Janus SnSSe by rev-vdW-DF2 => Voigt–Reuss–Hill shear modulus 19.66 GPa, aggregate Young's modulus Y (VRH) 49.46 GPa, elastic constant C11 105.4 GPa, elastic constant C12 29.36 GPa, elastic constant C13 17.90 GPa
Pd2CuAg (C2/m) by PET-OMat-S (machine-learned potential) => Voigt–Reuss–Hill shear modulus 46.22 GPa, aggregate Young's modulus Y (VRH) 124.6 GPa, ν (Hill average) 0.348, polycrystalline P-wave velocity 4.329 km s⁻¹, shear sound speed (polycrystalline) 2.089 km s⁻¹, Debye temperature (elastic) 283.1 K
Ba3Ge2 (P43212) by PBE+D3(BJ) => Voigt–Reuss–Hill shear modulus 16.16 GPa, aggregate Young's modulus Y (VRH) 41.10 GPa, elastic constant C11 49.63 GPa, elastic constant C12 16.41 GPa, elastic constant C13 20.15 GPa
Fe2Co3Ni3 (Pmmm) by PET-OMat-S (machine-learned potential) => Voigt–Reuss–Hill shear modulus 88.10 GPa, aggregate Young's modulus Y (VRH) 227.4 GPa
GeSiS4 (P-4m2) by SevenNet-l3i5+D3(BJ) (machine-learned potential) => Voigt–Reuss–Hill shear modulus 15.89 GPa, aggregate Young's modulus Y (VRH) 40.02 GPa, elastic constant C11 135.5 GPa, elastic constant C12 -2.70 GPa, elastic constant C13 10.97 GPa, elastic constant C33 20.00 GPa
InGaAsSb (P3m1), on the lattice of InAlAsSb by PBE (remark: doubtful) => Voigt–Reuss–Hill shear modulus 24.88 GPa, aggregate Young's modulus Y (VRH) 63.30 GPa, elastic constant C11 80.95 GPa, elastic constant C12 35.00 GPa, elastic constant C13 20.95 GPa, elastic constant C33 101.3 GPa
NaSmNi4Si2 (P-6m2) by PET-OMat-S (machine-learned potential) => Voigt–Reuss–Hill shear modulus 33.33 GPa, aggregate Young's modulus Y (VRH) 86.77 GPa, elastic constant C11 187.5 GPa, elastic constant C12 76.77 GPa, elastic constant C13 29.08 GPa, elastic constant C33 84.12 GPa
Ga2TeSe (P-6m2) by PBE+D3(BJ) => Voigt–Reuss–Hill shear modulus 17.82 GPa, aggregate Young's modulus Y (VRH) 44.40 GPa, elastic constant C11 80.00 GPa, elastic constant C12 20.50 GPa, elastic constant C13 10.43 GPa
Cu2GaAlO4 (P-3m1) by SevenNet-l3i5+D3(BJ) (machine-learned potential) => Voigt–Reuss–Hill shear modulus 64.68 GPa, aggregate Young's modulus Y (VRH) 172.2 GPa, elastic constant C11 249.4 GPa, elastic constant C12 79.95 GPa, elastic constant C13 109.9 GPa, elastic constant C33 542.2 GPa
GaInAl2N4 (P2/m) by MACE-MPA-0 (machine-learned potential) => Voigt–Reuss–Hill shear modulus 125.6 GPa, aggregate Young's modulus Y (VRH) 319.2 GPa, ν (Hill average) 0.271, polycrystalline P-wave velocity 8.084 km s⁻¹, shear sound speed (polycrystalline) 4.531 km s⁻¹, Debye temperature (elastic) 697.0 K
ZrMoN2 (R-3m) by PET-OMat-S (machine-learned potential) => Voigt–Reuss–Hill shear modulus 74.40 GPa, aggregate Young's modulus Y (VRH) 205.4 GPa, elastic constant C11 401.6 GPa, elastic constant C12 288.5 GPa, elastic constant C13 187.2 GPa, elastic constant C33 456.2 GPa
In2Ga2AlN5 (C2221) by GFN1-xTB (tight binding) => Voigt–Reuss–Hill shear modulus 40.10 GPa, aggregate Young's modulus Y (VRH) 104.7 GPa, ω_max(Γ) of the simulation cell 499.3 1/cm, energy relative to the Imm2 ordering -5.812 meV atom⁻¹, ν (Hill average) 0.305, estimated Vickers hardness (empirical correlation) 6.054 GPa
Mo3TlN (Pm-3m), constrained to the Ti3TlN lattice by PET-OMat-S (machine-learned potential) => Voigt–Reuss–Hill shear modulus 97.47 GPa, aggregate Young's modulus Y (VRH) 252.8 GPa, elastic constant C11 377.6 GPa, elastic constant C12 122.6 GPa, elastic constant C44 81.34 GPa, ν (Hill average) 0.297
MnFeCoNi (Pmm2) by MEAM (force field) => Voigt–Reuss–Hill shear modulus 68.90 GPa, aggregate Young's modulus Y (VRH) 184.1 GPa [experiment: MnFeCoNi (Fm-3m): shear modulus 77 GPa (polycrystal)]
GaIn2Sb2As (P3m1) by MACE-MPA-0 (machine-learned potential) => Voigt–Reuss–Hill shear modulus 19.28 GPa, aggregate Young's modulus Y (VRH) 50.45 GPa, elastic constant C11 76.19 GPa, elastic constant C12 32.21 GPa, elastic constant C13 24.74 GPa, elastic constant C33 79.11 GPa
Al2AsP (P-4m2) by SevenNet-0+D3(BJ) (machine-learned potential) => Voigt–Reuss–Hill shear modulus 32.31 GPa, aggregate Young's modulus Y (VRH) 86.30 GPa, elastic constant C11 134.2 GPa, elastic constant C12 49.40 GPa, elastic constant C13 73.65 GPa, elastic constant C33 126.8 GPa
GaAlSb2 (P-4m2) by PBE => Voigt–Reuss–Hill shear modulus 29.31 GPa, aggregate Young's modulus Y (VRH) 73.09 GPa, elastic constant C11 92.25 GPa, elastic constant C12 18.01 GPa, elastic constant C13 34.26 GPa
Ag2In2TeSe3 (Fmm2) by MACE-MPA-0 (machine-learned potential) => Voigt–Reuss–Hill shear modulus 11.40 GPa, aggregate Young's modulus Y (VRH) 31.16 GPa, ν (Hill average) 0.367, polycrystalline P-wave velocity 3.138 km s⁻¹, shear sound speed (polycrystalline) 1.439 km s⁻¹, Debye temperature (elastic) 154.5 K
Sn2GePb (I212121) by PET-OMat-S (machine-learned potential) => Voigt–Reuss–Hill shear modulus 17.51 GPa, aggregate Young's modulus Y (VRH) 45.10 GPa
simple cubic Ge (Pm-3m) by PET-MAD-S 1.6 (machine-learned potential) => Voigt–Reuss–Hill shear modulus 37.67 GPa, aggregate Young's modulus Y (VRH) 96.12 GPa, elastic constant C11 164.0 GPa, elastic constant C12 25.19 GPa, elastic constant C44 24.39 GPa, ν (Hill average) 0.276 [experiment: Ge (Fd-3m): shear modulus 54.8 GPa, Young's modulus 131.6 GPa (isotropic aggregate from single-crystal elastic constants), Poisson's ratio 0.28]
Fe14CoNi (Cmmm) by EAM (force field) => Voigt–Reuss–Hill shear modulus 75.52 GPa, aggregate Young's modulus Y (VRH) 197.4 GPa
MgZnI4 (P2/m) by MACE-MPA-0+D3(BJ) (machine-learned potential) => Voigt–Reuss–Hill shear modulus 10.63 GPa, aggregate Young's modulus Y (VRH) 27.00 GPa, ν (Hill average) 0.270
Gd2Au2GaSb (P-6m2) by SevenNet-0 (machine-learned potential) => Voigt–Reuss–Hill shear modulus 18.62 GPa, aggregate Young's modulus Y (VRH) 51.46 GPa, elastic constant C11 148.2 GPa, elastic constant C12 107.3 GPa, elastic constant C13 60.81 GPa, elastic constant C33 55.92 GPa
GaAl2Sb2As (P3m1) by PET-OMat-S (machine-learned potential) => Voigt–Reuss–Hill shear modulus 31.33 GPa, aggregate Young's modulus Y (VRH) 78.18 GPa, elastic constant C11 97.81 GPa, elastic constant C12 30.92 GPa, elastic constant C13 24.94 GPa, elastic constant C33 107.8 GPa